| compound | system | method | remark | result |
|---|---|---|---|---|
| amorphous SiO2 with 4.1 OH per nm² | band of the O-H stretch of hydrogen-bonded OH bonded to Si (one mode per cell) at the reacting site before the step O-H* + O-Hf(NEtMe)3* → (O)2Hf(NEtMe)2* + HNEtMe (earlier: Hf(NEtMe)4 binds at O-H and loses NEtMe as HNEtMe), 1.5 nm² cell | GGA-PBEsol | not checked against measurements; one small patch, and a learned potential made the glass; rough, from few k-points | total in-plane IR intensity per cell (both components added) 1700 km/mol |
| β-Si3N4(0001) with 6.0 NH2 and 6.0 NH per nm² | band of the bend of NH bonded to two Si (the 3rd highest in wavenumber of 3 such; one mode per cell) at the reacting site after the step N-H* + SiMe3Cl → N-SiMe2Cl* + CH4, 1.5 nm² cell | GGA-PBEsol | not checked against measurements; the product may have lower forms; rough, from few k-points | total in-plane IR intensity per cell (both components added) 96 km/mol |
| clean Si(001)-2×1 | band of the Si-H stretch of SiH2 bonded to Ge and Si (one mode per cell) at the reacting site after the step Si2H6(g) → Si2H5* + H* (at the two atoms of one dimer (bare Si and bare Ge)), 2.4 nm² cell | GGA-PBEsol | not checked against measurements; the product may have lower forms | absolute IR intensity A per cell (E-field perpendicular to the surface) 9.6 km/mol |
| hydroxylated m-HfO₂(1̄11) with 2.3 terminal and 2.3 bridging OH groups per nm² | band of the skeletal bend at C bonded to C and three F (mixed with the skeletal bend at C bonded to C and two O; the 3rd highest in wavenumber of 4 such; 3 modes per cell) at the reacting site after the step OH* + CF3COOH → O2CCF3* + H2O, computational cell 1.3 nm² in area | r2SCAN+rVV10 | not checked against measurements; the product may have lower forms | absolute IR intensity A per cell (E-field perpendicular to the surface) 11 km/mol |
| fluorinated rutile TiO2(110), with 5.2 terminal F and 5.2 bridging F per nm² | band of the Ti-F stretch of F bonded to Ti (mixed with the motion of the slab's own bonds; one mode per cell), computational cell 1.1 nm² in area | GGA-PBEsol | not checked against measurements; one of several forms of this termination; rough, from few k-points | total in-plane IR intensity per cell (both components added) 19 km/mol |
| OH/H-terminated Ge(100)-(2×1) (one of each per dimer, all OH on the same side of the dimer row) | band of the antisymmetric deformation of CH3 bonded to Si (6 modes per cell) at the reacting site after the step O-H* + SiMe3(NMe2) → O-SiMe3* + HNMe2, computational cell 1.3 nm² in area | r2SCAN+rVV10 | not checked against measurements; this method's intensities are noisy on Si and Ge, and weak ones by twofold or more; the product may have lower forms | absolute IR intensity A per cell (E-field perpendicular to the surface) 3.6 km/mol |
| clean AlAs(110) | band of the bend of AsH bonded to Al and C (the higher in wavenumber of 2 such; one mode per cell) at the reacting site after the step AsH2C(CH3)3(g) → AsHC(CH3)3* + H* (at two bonded surface atoms (bare Al and bare As)), computational cell 1.4 nm² in area | GGA-PBEsol | not checked against measurements; the product may have lower forms | absolute IR intensity A per cell (E-field perpendicular to the surface) 4.3 km/mol |
| hydroxylated α-Al2O3(0001), with 15.3 bridging OH per nm² | band of the O-H stretch of hydrogen-bonded OH bonded to two Al (the 2nd highest in wavenumber of 3 such; 3 modes per cell) at the reacting site after the step O-H* + MoF6 → O-MoF5* + HF, 1.4 nm² cell | r2SCAN+rVV10 | not checked against measurements; the product may have lower forms | absolute IR intensity A per cell (E-field perpendicular to the surface) 70 km/mol |